First-principles data

| formula | symmetry | functional | BaTiN2–SrTiN2 mixing energy (I-42d endmembers as reference) [meV atom⁻¹] |
|---|---|---|---|
| tetragonal ordered Ba0.5Sr0.5TiN2 | I-4 | r2SCAN-L | 13.20 |